Computed values

The (110) surface of Ca2BiFeO6 in C2/m (ending in half a plane of Bi over O, from the bulk band edges) was studied in HSE06, where its E$_{vac}$ − E$_{CBM}$ equals 2.82 eV. The (101) face of orthorhombic O$_{5}$SV (O-terminated, with V beneath, from the bulk band edges) was studied in r2SCAN+U, where its E$_{vac}$ − E$_{CBM}$ equals 5.94 eV. Within HSE06, the (110) face of Al$_{3}$LaO$_{6}$ in C2/c (terminated by 2 O, with Al beneath, from the bulk band edges) is found to have an E$_{vac}$ − E$_{CBM}$ of 2.59 eV. The (110) face of Cd$_{2}$HgMgSe$_{4}$ in I$\bar{4}$2m (Cd$_{2}$Se$_{2}$-terminated, with MgHgSe$_{2}$ beneath, from the bulk band edges) was studied in HSE06, where its E$_{vac}$ − E$_{CBM}$ equals 4.72 eV. The (001) face of Bi$_{2}$Br$_{7}$Cs in P$\bar{1}$ (Br-terminated, with Br and Bi beneath, from the bulk band edges) was studied in HSE06, where its E$_{vac}$ − E$_{CBM}$ equals 3.56 eV. Within r2SCAN+rVV10, the (100) surface of C12H14O16Zn3 in P-1 (ending in ZnO over H, from the bulk band edges) is found to have an E$_{vac}$ − E$_{CBM}$ of 1.95 eV. Within HSE06, the (100) surface of DyCuW2O8 in P-1 (ending in half a plane of CuO2 over O, from the bulk band edges) (remark: 4f levels left out) is found to have an E$_{vac}$ − E$_{CBM}$ of 4.28 eV. Within r2SCAN, the (01-12) surface of SrZr4(AsO4)6 in R-3 (ending in As over O, from the bulk band edges) is found to have an E$_{vac}$ − E$_{CBM}$ of 2.46 eV.